| Compound | Space group | Theory | Density of electronic states at ε_F [per eV per atom] |
|---|---|---|---|
| CuTe | No. 12 | DFT (r2SCAN) | 0.52 |